Simulation summary

compound; symmetry; method; E(VB) − E(VB−1) [eV]
Al8SiO14; Pmc21, orthorhombic; r2SCAN meta-GGA; 0.00
C7NBrF4; Pna21, orthorhombic; r2SCAN+rVV10; 0.00
C10H8Cl4O6Pb; C2/c, monoclinic; r2SCAN+rVV10; 0.00
C9H11FN2O5; P21, monoclinic; r2SCAN+rVV10; 0.00
C21H14N2OS; P-1, triclinic; r2SCAN+rVV10; 0.10
Ag3BeF5; I4/mcm, tetragonal; r2SCAN meta-GGA; 0.00
MgGaAlO4; Imma, orthorhombic; r2SCAN meta-GGA; 0.14
C3H5KO4; P21/c; r2SCAN+rVV10; 0.00